| formula | case | theory | remark | Arrhenius activation energy at 250 °C, relative to the adsorbed state [eV] | log10 of the rate constant from the adsorbed state in s⁻¹ at 250 °C | log10 γ (γ = reaction probability per collision) at 250 °C |
|---|---|---|---|---|---|---|
| amorphous HfO2 with 6.7 OH per nm² | reaction O-H* + Ru(EtCp)2 → O-Ru(EtCp)* + EtCpH (Ru(EtCp)2 = bis(ethylcyclopentadienyl)ruthenium) at a full inhibitor layer of trimethoxy(propyl)silane (bound by Si(nPr)(OMe)3 + H* → SiC5H13O2* + CH4O; 2.5 per nm²), 1.19 nm² cell, gas at 10 Pa | transition-state theory on optB88-vdW//r2SCAN+rVV10 | not checked against measurements; from a constrained structure, not a true saddle; one patch of a glass that a learned potential made; with estimated vibrations | 4.38 | -29.7 | -39.8 |